First-principles data

tetragonal Cu1 Ir3 Sn4 (#121) was studied in DFT-r2SCAN, where its formation energy per atom equals 0.5 eV/atom.